Crystal; Space group; Method; Remark; Total magnetic moment per atom [μB per atom]
Ca3Cr2O7; I4/mmm; r2SCAN+rVV10; not the ground state; 0.33